Relaxed structures from a DFT study of Zr(CH3)2Cp adsorbed on Al-terminated D023-ZrAl3(110)

They can include metastable forms and reference structures, such as a clean host or a free molecule. Learned potentials proposed many of the starting structures, and made any amorphous part.

A slab (Al66C7H11Zr19), relaxed in rev-vdW-DF2 with the first 48 atoms held:
103
Lattice="12.1265 0 0 -0.2084 12.1247 0 0 0 27.5" pbc="T T F"
Al 6.063 0 6
Al 0.993 1.01 6
Al 8.05 2.021 6
Al 2.979 3.031 6
Al 10.036 4.042 6
Al 4.966 5.052 6
Al -0.104 6.062 6
Al 6.952 7.073 6
Al 1.882 8.083 6
Al 8.938 9.094 6
Al 3.869 10.104 6
Al 10.925 11.114 6
Al 3.529 0.505 7.417
Zr 10.662 1.439 7.417
Zr 5.437 2.602 7.417
Al 0.444 3.537 7.417
Al 7.502 4.546 7.417
Zr 2.508 5.481 7.417
Zr 9.41 6.644 7.417
Al 4.416 7.579 7.417
Al 11.474 8.588 7.417
Zr 6.481 9.523 7.417
Zr 1.256 10.685 7.417
Al 8.389 11.62 7.417
Al 6.063 0 8.834
Al 0.993 1.01 8.834
Al 8.05 2.021 8.834
Al 2.979 3.031 8.834
Al 10.036 4.042 8.834
Al 4.966 5.052 8.834
Al -0.104 6.062 8.834
Al 6.952 7.073 8.834
Al 1.882 8.083 8.834
Al 8.938 9.094 8.834
Al 3.869 10.104 8.834
Al 10.925 11.114 8.834
Zr 3.451 0.581 10.25
Al 10.584 1.516 10.25
Al 5.515 2.525 10.25
Zr 0.522 3.46 10.25
Zr 7.423 4.623 10.25
Al 2.43 5.558 10.25
Al 9.488 6.567 10.25
Zr 4.495 7.502 10.25
Zr 11.396 8.665 10.25
Al 6.403 9.599 10.25
Al 1.334 10.608 10.25
Zr 8.467 11.543 10.25
Al 8.044 2.02 11.548
Al 10.034 4.048 11.58
Al 12.017 6.059 11.584
Al 1.883 8.076 11.559
Al 3.871 10.099 11.576
Al 1.016 1.031 11.725
Al 2.975 3.01 11.73
Al 4.974 5.045 11.708
Al 6.934 7.044 11.742
Al 8.952 9.107 11.72
Al 10.927 11.119 11.685
Al 5.856 12.118 11.655
Zr 10.654 1.465 13.037
Zr 2.496 5.486 13.047
Zr 6.444 9.519 13.008
Zr 5.463 2.572 13.066
Zr 9.412 6.645 13.055
Zr 1.27 10.672 13.053
Al 4.475 7.495 13.345
Al 8.429 11.565 13.308
Al 3.506 0.55 13.449
Al 0.518 3.473 13.421
Al 7.435 4.627 13.381
Al 11.343 8.688 13.479
Al 8.078 2.078 14.168
Al 10.047 4.071 14.229
Al 12.011 6.077 14.233
Al 1.846 8.073 14.185
Al 3.854 10.098 14.22
Al 4.981 5.041 14.519
Al 10.938 11.174 14.462
Al 5.928 12.104 14.502
Al 1.018 1.024 14.553
Al 2.983 3.013 14.561
Al 6.956 7.05 14.601
Al 8.813 9.117 14.709
Zr 6.204 9.595 16.094
H 3.918 7.372 16.307
H 7.811 0.384 16.414
C 6.608 12.052 16.547
C 8.736 9.495 16.762
H 2.98 9.873 16.78
H 6.138 0.69 16.965
C 4.366 8.111 16.97
H 9.548 8.778 16.983
H 9.103 10.504 17.01
C 3.889 9.438 17.194
H 6.762 11.354 17.406
H 7.995 9.217 17.546
C 5.495 7.9 17.806
H 6.059 6.975 17.893
C 4.731 10.046 18.156
C 5.724 9.104 18.534
H 4.631 11.059 18.537
H 6.5 9.264 19.279

A slab (Al66C7H11Zr19), relaxed in rev-vdW-DF2 with the first 48 atoms held:
103
Lattice="12.1265 0 0 -0.2084 12.1247 0 0 0 27.5" pbc="T T F"
Al 6.063 0 6
Al 0.993 1.01 6
Al 8.05 2.021 6
Al 2.979 3.031 6
Al 10.036 4.042 6
Al 4.966 5.052 6
Al -0.104 6.062 6
Al 6.952 7.073 6
Al 1.882 8.083 6
Al 8.938 9.094 6
Al 3.869 10.104 6
Al 10.925 11.114 6
Al 3.529 0.505 7.417
Zr 10.662 1.439 7.417
Zr 5.437 2.602 7.417
Al 0.444 3.537 7.417
Al 7.502 4.546 7.417
Zr 2.508 5.481 7.417
Zr 9.41 6.644 7.417
Al 4.416 7.579 7.417
Al 11.474 8.588 7.417
Zr 6.481 9.523 7.417
Zr 1.256 10.685 7.417
Al 8.389 11.62 7.417
Al 6.063 0 8.834
Al 0.993 1.01 8.834
Al 8.05 2.021 8.834
Al 2.979 3.031 8.834
Al 10.036 4.042 8.834
Al 4.966 5.052 8.834
Al -0.104 6.062 8.834
Al 6.952 7.073 8.834
Al 1.882 8.083 8.834
Al 8.938 9.094 8.834
Al 3.869 10.104 8.834
Al 10.925 11.114 8.834
Zr 3.451 0.581 10.25
Al 10.584 1.516 10.25
Al 5.515 2.525 10.25
Zr 0.522 3.46 10.25
Zr 7.423 4.623 10.25
Al 2.43 5.558 10.25
Al 9.488 6.567 10.25
Zr 4.495 7.502 10.25
Zr 11.396 8.665 10.25
Al 6.403 9.599 10.25
Al 1.334 10.608 10.25
Zr 8.467 11.543 10.25
Al 3.872 10.103 11.543
Al 8.055 2.033 11.595
Al 10.043 4.049 11.566
Al 12.016 6.071 11.588
Al 1.882 8.083 11.585
Al 1.004 1.028 11.713
Al 2.971 3.012 11.725
Al 4.973 5.06 11.715
Al 6.937 7.067 11.711
Al 8.947 9.11 11.705
Al 10.918 11.109 11.72
Al 5.854 12.122 11.66
Zr 10.654 1.465 13.046
Zr 5.451 2.597 13.046
Zr 2.483 5.489 13.044
Zr 6.478 9.522 13.046
Zr 9.392 6.687 13.08
Zr 1.256 10.688 13.052
Al 8.399 11.614 13.146
Al 3.526 0.536 13.423
Al 0.508 3.475 13.424
Al 7.428 4.62 13.407
Al 4.472 7.494 13.382
Al 11.377 8.687 13.431
Al 8.049 2.038 14.238
Al 10.028 4.088 14.196
Al 12.008 6.079 14.242
Al 1.857 8.077 14.233
Al 3.845 10.046 14.153
Al 6.105 -0.001 14.491
Al 1.052 1.012 14.522
Al 2.984 3.013 14.537
Al 4.957 5.052 14.527
Al 6.905 7.057 14.517
Al 10.936 11.158 14.57
Al 8.901 9.181 14.709
Zr 8.485 11.758 16.037
H 10.929 1.93 16.363
H 5.003 11.034 16.469
H 8.916 8.287 16.607
C 5.886 11.69 16.557
C 8.647 9.346 16.838
C 10.231 1.409 17.012
H 8.436 2.756 16.987
H 5.792 0.463 17.114
H 6.535 11.088 17.226
C 8.909 1.833 17.317
H 7.666 9.246 17.331
H 9.42 9.618 17.569
C 10.486 0.199 17.711
H 11.214 11.77 17.708
C 8.354 0.891 18.224
C 9.111 12.009 18.467
H 7.362 0.938 18.663
H 8.983 11.158 19.13

A slab (Al66C7H11Zr19), relaxed in rev-vdW-DF2 with the first 48 atoms held:
103
Lattice="12.1265 0 0 -0.2084 12.1247 0 0 0 27.5" pbc="T T F"
Al 6.063 0 6
Al 0.993 1.01 6
Al 8.05 2.021 6
Al 2.979 3.031 6
Al 10.036 4.042 6
Al 4.966 5.052 6
Al -0.104 6.062 6
Al 6.952 7.073 6
Al 1.882 8.083 6
Al 8.938 9.094 6
Al 3.869 10.104 6
Al 10.925 11.114 6
Al 3.529 0.505 7.417
Zr 10.662 1.439 7.417
Zr 5.437 2.602 7.417
Al 0.444 3.537 7.417
Al 7.502 4.546 7.417
Zr 2.508 5.481 7.417
Zr 9.41 6.644 7.417
Al 4.416 7.579 7.417
Al 11.474 8.588 7.417
Zr 6.481 9.523 7.417
Zr 1.256 10.685 7.417
Al 8.389 11.62 7.417
Al 6.063 0 8.834
Al 0.993 1.01 8.834
Al 8.05 2.021 8.834
Al 2.979 3.031 8.834
Al 10.036 4.042 8.834
Al 4.966 5.052 8.834
Al -0.104 6.062 8.834
Al 6.952 7.073 8.834
Al 1.882 8.083 8.834
Al 8.938 9.094 8.834
Al 3.869 10.104 8.834
Al 10.925 11.114 8.834
Zr 3.451 0.581 10.25
Al 10.584 1.516 10.25
Al 5.515 2.525 10.25
Zr 0.522 3.46 10.25
Zr 7.423 4.623 10.25
Al 2.43 5.558 10.25
Al 9.488 6.567 10.25
Zr 4.495 7.502 10.25
Zr 11.396 8.665 10.25
Al 6.403 9.599 10.25
Al 1.334 10.608 10.25
Zr 8.467 11.543 10.25
Al 8.056 2.021 11.59
Al 10.03 4.038 11.583
Al 12.012 6.061 11.596
Al 1.885 8.094 11.587
Al 3.873 10.11 11.582
Al 5.855 12.118 11.59
Al 1.014 1.019 11.709
Al 2.969 3.02 11.723
Al 4.978 5.062 11.723
Al 6.943 7.053 11.707
Al 8.939 9.094 11.701
Al 10.925 11.114 11.698
Zr 5.46 2.578 13.045
Zr 2.492 5.496 13.037
Zr 10.679 1.423 13.066
Zr 9.413 6.626 13.056
Zr 6.504 9.503 13.073
Zr 1.269 10.679 13.065
Al 11.404 8.651 13.173
Al 3.486 0.562 13.405
Al 0.513 3.486 13.397
Al 7.44 4.587 13.405
Al 4.468 7.51 13.4
Al 8.506 11.505 13.48
Al 8.063 1.994 14.242
Al 10.034 4.012 14.229
Al 12.011 6.085 14.242
Al 1.857 8.091 14.226
Al 3.895 10.103 14.228
Al 5.88 12.111 14.243
Al 1.044 1.062 14.502
Al 2.988 3.032 14.531
Al 4.962 5.042 14.532
Al 6.901 7.018 14.497
Al 10.984 11.111 14.641
Al 8.964 9.03 14.653
Zr 11.472 8.668 16.073
H 10.808 12.047 16.515
H 8.083 8.976 16.592
H 2.397 7.425 16.665
C 9.1 8.571 16.798
C 11.207 11.044 16.794
H 0.391 5.649 16.951
H 8.931 7.507 17.021
C 1.448 7.618 17.165
H 0.072 11.262 17.215
C 0.393 6.67 17.329
H 10.522 10.738 17.598
H 9.376 9.097 17.724
C 1.113 8.778 17.905
H 1.717 9.681 17.973
C 11.546 7.251 18.18
H 10.624 6.777 18.508
C -0.138 8.551 18.539
H 11.466 9.25 19.188

A slab (Al66C7H11Zr19), relaxed in rev-vdW-DF2 with the first 48 atoms held:
103
Lattice="12.1265 0 0 -0.2084 12.1247 0 0 0 27.5" pbc="T T F"
Al 6.063 0 6
Al 0.993 1.01 6
Al 8.05 2.021 6
Al 2.979 3.031 6
Al 10.036 4.042 6
Al 4.966 5.052 6
Al -0.104 6.062 6
Al 6.952 7.073 6
Al 1.882 8.083 6
Al 8.938 9.094 6
Al 3.869 10.104 6
Al 10.925 11.114 6
Al 3.529 0.505 7.417
Zr 10.662 1.439 7.417
Zr 5.437 2.602 7.417
Al 0.444 3.537 7.417
Al 7.502 4.546 7.417
Zr 2.508 5.481 7.417
Zr 9.41 6.644 7.417
Al 4.416 7.579 7.417
Al 11.474 8.588 7.417
Zr 6.481 9.523 7.417
Zr 1.256 10.685 7.417
Al 8.389 11.62 7.417
Al 6.063 0 8.834
Al 0.993 1.01 8.834
Al 8.05 2.021 8.834
Al 2.979 3.031 8.834
Al 10.036 4.042 8.834
Al 4.966 5.052 8.834
Al -0.104 6.062 8.834
Al 6.952 7.073 8.834
Al 1.882 8.083 8.834
Al 8.938 9.094 8.834
Al 3.869 10.104 8.834
Al 10.925 11.114 8.834
Zr 3.451 0.581 10.25
Al 10.584 1.516 10.25
Al 5.515 2.525 10.25
Zr 0.522 3.46 10.25
Zr 7.423 4.623 10.25
Al 2.43 5.558 10.25
Al 9.488 6.567 10.25
Zr 4.495 7.502 10.25
Zr 11.396 8.665 10.25
Al 6.403 9.599 10.25
Al 1.334 10.608 10.25
Zr 8.467 11.543 10.25
Al 8.049 2.018 11.585
Al 10.029 4.045 11.564
Al 1.896 8.09 11.614
Al 3.876 10.109 11.568
Al 5.862 12.118 11.591
Al 1.01 1.022 11.712
Al 2.961 3.023 11.723
Al 4.975 5.061 11.717
Al 12.019 6.064 11.652
Al 6.949 7.064 11.697
Al 8.96 9.108 11.716
Al 10.921 11.111 11.713
Zr 5.447 2.576 13.044
Zr 2.498 5.495 13.041
Zr 9.412 6.635 13.031
Zr 1.278 10.678 13.047
Zr 10.666 1.439 13.06
Al 11.456 8.607 13.147
Zr 6.535 9.5 13.098
Al 3.466 0.566 13.426
Al 0.477 3.537 13.415
Al 7.426 4.597 13.387
Al 4.473 7.515 13.379
Al 8.482 11.534 13.433
Al 8.05 2.01 14.236
Al 10 4.042 14.193
Al 3.92 10.095 14.201
Al 5.868 12.116 14.248
Al 1.911 8.089 14.275
Al 0.997 1.069 14.514
Al 2.96 3.039 14.534
Al 4.958 5.045 14.52
Al 12.007 6.143 14.462
Al 6.9 7.025 14.487
Al 10.954 11.109 14.552
Al 9.017 9.06 14.77
Zr 11.65 8.72 16.037
H -0.069 5.135 16.357
H 1.921 10.832 16.382
C 11.771 6.188 16.578
H 8.686 7.365 16.658
C 9.178 8.342 16.766
H 10.777 6.1 17.042
C 1.227 10.317 17.04
H 8.461 9.054 17.209
H 11.667 11.787 17.218
H 0.4 6.466 17.326
H 2.318 8.428 17.543
C -0.042 10.81 17.453
H 9.923 8.193 17.571
C 1.431 9.049 17.645
C 11.514 9.853 18.33
C 0.287 8.764 18.448
H 10.552 9.946 18.827
H 0.134 7.876 19.057

A slab (Al66C7H11Zr19), relaxed in rev-vdW-DF2 with the first 48 atoms held:
103
Lattice="12.1265 0 0 -0.2084 12.1247 0 0 0 27.5" pbc="T T F"
Al 6.063 0 6
Al 0.993 1.01 6
Al 8.05 2.021 6
Al 2.979 3.031 6
Al 10.036 4.042 6
Al 4.966 5.052 6
Al -0.104 6.062 6
Al 6.952 7.073 6
Al 1.882 8.083 6
Al 8.938 9.094 6
Al 3.869 10.104 6
Al 10.925 11.114 6
Al 3.529 0.505 7.417
Zr 10.662 1.439 7.417
Zr 5.437 2.602 7.417
Al 0.444 3.537 7.417
Al 7.502 4.546 7.417
Zr 2.508 5.481 7.417
Zr 9.41 6.644 7.417
Al 4.416 7.579 7.417
Al 11.474 8.588 7.417
Zr 6.481 9.523 7.417
Zr 1.256 10.685 7.417
Al 8.389 11.62 7.417
Al 6.063 0 8.834
Al 0.993 1.01 8.834
Al 8.05 2.021 8.834
Al 2.979 3.031 8.834
Al 10.036 4.042 8.834
Al 4.966 5.052 8.834
Al -0.104 6.062 8.834
Al 6.952 7.073 8.834
Al 1.882 8.083 8.834
Al 8.938 9.094 8.834
Al 3.869 10.104 8.834
Al 10.925 11.114 8.834
Zr 3.451 0.581 10.25
Al 10.584 1.516 10.25
Al 5.515 2.525 10.25
Zr 0.522 3.46 10.25
Zr 7.423 4.623 10.25
Al 2.43 5.558 10.25
Al 9.488 6.567 10.25
Zr 4.495 7.502 10.25
Zr 11.396 8.665 10.25
Al 6.403 9.599 10.25
Al 1.334 10.608 10.25
Zr 8.467 11.543 10.25
Al 5.854 12.119 11.549
Al 8.056 2.019 11.58
Al 10.032 4.036 11.584
Al 12.014 6.063 11.559
Al 1.877 8.085 11.577
Al 1.007 1.024 11.72
Al 2.984 3.033 11.684
Al 4.986 5.075 11.725
Al 6.931 7.068 11.731
Al 8.931 9.102 11.707
Al 3.861 10.104 11.656
Al 10.897 11.096 11.742
Zr 5.463 2.595 13.037
Zr 9.415 6.632 13.047
Zr 1.253 10.648 13.008
Zr 10.663 1.442 13.054
Zr 2.494 5.495 13.053
Zr 6.449 9.549 13.066
Al 3.473 0.542 13.307
Al 11.39 8.644 13.345
Al 7.436 4.619 13.421
Al 4.462 7.557 13.447
Al 8.47 11.555 13.38
Al 0.546 3.406 13.48
Al 6.118 0.029 14.17
Al 8.078 2.032 14.229
Al 10.051 4.03 14.233
Al 12.014 6.024 14.185
Al 1.877 8.066 14.222
Al 3.04 3.045 14.46
Al 8.927 9.108 14.517
Al 3.842 10.176 14.504
Al 4.979 5.077 14.553
Al 6.933 7.076 14.56
Al 10.9 11.12 14.6
Al 1.019 0.883 14.71
Zr 1.319 10.401 16.094
H 11.299 8.044 16.274
H 4.233 11.828 16.432
C 3.777 10.831 16.555
C 1.417 0.815 16.759
H 1.693 7.21 16.832
H 2.423 1.202 16.987
H 0.686 1.606 17.003
C -0.126 8.528 16.951
H 4.538 10.151 16.973
C 1.21 8.103 17.224
H 3.071 10.979 17.408
H 1.178 0.061 17.544
C 11.72 9.66 17.764
H 10.771 10.187 17.817
C 1.754 8.979 18.194
C 0.764 9.942 18.527
H 2.756 8.921 18.611
H 0.87 10.732 19.267
